First-principles data

r2SCAN+rVV10 run on fluorinated wurtzite ZnO(101̄0) with 11.9 F per nm², surface Zn atom (bonded to O and 2 F, and to N of the adsorbate; 0.2 Å below the adsorbate-free surface's top heavy atom) beside intact adsorbed pyridine, coverage 0.75 per nm² (remark: the surface is metastable, as it has a lower form; a bond of the surface opens) finished: d(Zn–O) = 1.89 Å, length of the shortest zinc–fluorine bond = 1.93 Å, maximum Zn–F bond length = 1.97 Å, substrate–adsorbate bond distance d(Zn–N) = 2.01 Å